- gas-phase reaction MgCp(hmds) → MgCp + hmds, hmds: bis(trimethylsilyl)amido: a collision-limit estimate on ωB97M(2)//PBE0-D3(BJ) (remark: not checked against measurements) upper-bound log10 k(p→∞) at 200 °C, with k in s⁻¹ -24.2, upper-bound log10 k(p→∞) at 300 °C, with k in s⁻¹ -16.5, upper-bound log10 k(p→∞) at 400 °C, with k in s⁻¹ -11.2